Computed values

Formula; Symmetry; Method; R at λ = 450 nm [%]; R at λ = 550 nm [%]; R at λ = 633 nm [%]; R at λ = 650 nm [%]
SrPd4Si4; P42/nmc, no. 137; r2SCAN; 50; 55; 53; 52